Formula, Symmetry, System, Method, Remark, Result
Pt2Al3, P63/mmc, at 6 GPa, WC, -, density of states within about 0.2 eV of the Fermi level 0.397 states/eV per atom
ordered Si0.5Ge0.5, "P-4m2, #115", -, optB88-vdW, -, volume 22.5 Å³/atom
PbMgSn3Se2Te3, Amm2, +1% biaxial strain in the (001) plane, HSE06 hybrid DFT, -, calculated band gap 0.67 eV
Ag5RhPt2, P3m1, -, r2SCAN meta-GGA, -, energy of formation 0.06 eV/atom
N3Cl, Cmc21, -, HSE06+D3, -, volume 18.5 Å³/atom
Ca2ReO4, I4/mmm, -, MACE-MPA-0 (machine-learned potential), -, lowest optical phonon at the zone centre (negative if imaginary) -65.02 cm⁻¹
S3 Zr1, "Cmcm, #63", -, GFN1-xTB (tight binding), doubtful: it relaxed to a cell whose proportions differ from the given one's by over 8%, mean electron mass 0.58 m_e
Cd1 Li1 Yb1, "P-6m2, #187", -4.5% uniaxial strain along [11-20], r2SCAN meta-GGA, -, mean transverse strain 1.683 %
CrN, I4/mmm, -, GGA-PBEsol, -, transverse speed of sound in a polycrystal 4.696 km/s; elastic Debye temperature 764.6 K
C5 N4, "R3c, #161", +3% biaxial strain in the (11-20) plane, r2SCAN+rVV10, -, "median energy of the optical transitions 8.561 eV; energy relative to the unstrained cell 1.268 meV/atom; mean in-plane stress, positive in tension 0.807 GPa"
CoPtPdNi5, P4/mmm, "+1% uniaxial strain along [110], other dimensions held", r2SCAN meta-GGA, -, net moment 0.77 μB/atom
W2N, P42/mnm, on the lattice of Ti2N, AM05, -, density of states within about 0.2 eV of the Fermi level 0.575 states/eV per atom
Ge1 Hf2 Pt1, "P2_1/m, #11", +1% biaxial strain in the (001) plane, r2SCAN meta-GGA, -, longest distance from Ge to its first shell of neighbours 3.053 Å; strain normal to the (001) plane -1.208 %
Al2 P2 Sr1, "P6_3/mmc, #194", -, MACE-MPA-0 (machine-learned potential), -, volume 22.8 Å³/atom
MnFe2Ge3, Cmmm, -, PBEsol+DMFT, -, largest lasting moment of a d shell in the paramagnet 2.265 μB; largest instantaneous moment of a d shell 2.762 μB
Pb4As2O, I4mm, -, GAM, without LO-TO splitting, top optical phonon 291 cm-1
CoCuBi, F-43m, -, DFT-LDA, -, density of states within about 0.2 eV of the Fermi level 0.949 states/eV per atom; mean Fermi velocity 4.330 10⁵ m/s; largest spin moment on one atom 0.000 μB
Cd1 Mg2 Mn1 Se1 Te3, "Pm, #6", on the lattice of Mg2CdHgSeTe3, HSE06 hybrid DFT, -, calculated band gap 2.05 eV
In1 La1 S2, "R-3m, #166", "+3% biaxial strain in the (0001) plane, other dimensions held", r2SCAN meta-GGA, -, "hole mass (harmonic mean over directions) 0.416 m_e; energy relative to the unstrained cell 15.54 meV/atom; mean in-plane stress, positive in tension 2.782 GPa"
CaF2-type NiSi2, -, -, rSCAN, -, density of states within about 0.2 eV of the Fermi level 0.274 states/eV per atom; mean Fermi velocity 6.691 10⁵ m/s
Cd1 Cl6 In1 K1, "P312, #149", on the lattice of RbCdInCl6, HSE06 hybrid DFT, -, calculated band gap 5.02 eV
Cu2 O3 Zr1, "P2_1/m, #11", -, HSE06+D3(BJ), doubtful: it includes the strain energy of another functional's geometry, energy of formation -1.85 eV/atom
Hf3 N8 Si3, "C2, #5", -, WC, doubtful, hole mass (harmonic mean over directions) 1.362 m_e
ordered HfTe1.25S0.75, "Cm, #8", -, r2SCAN+D3(BJ), -, lattice constant a 13.25 Å; lattice constant b 7.653 Å; lattice constant c 6.680 Å; density 7.109 g/cm³; mean distance to the nearest neighbour 2.675 Å; β of the conventional cell 92.80 °